{"compound": "Lu2PuO6", "space_group": "Immm", "method": "r2SCAN+U", "volume [A^3/atom]": 12.0}
{"compound": "Ba2Cu3Al5", "space_group": "Ibam", "method": "r2SCAN", "DOS at the Fermi level [per eV per atom]": 0.54}